Calculations on the thermal ALD process for Ti5Si3 with Ti(C6H6)2 as the first precursor and SiH3CH3 as the second reactant on Si- and Ti-co-terminated Ti5Si3(0001) (doses: 10 Pa for 2 s then 100 Pa for 10 s, with 5 s purges) with a mean-field microkinetic model on RPBE//rev-vdW-DF2 (worse than guessing on published processes) (remark: this model missed its lab check; growth from the precursor alone may be false; the model has no sink for the precursor's carbon, so any that stays limits growth; unlimited, CVD-like growth from an endless supply of gas, off the film's composition, with solid TiH2 favoured) yield a net growth per cycle (GPC) of Si at 100 °C of 0.00 atoms/nm² and a net growth per cycle (GPC) of Ti at 100 °C of 0.17 atoms/nm².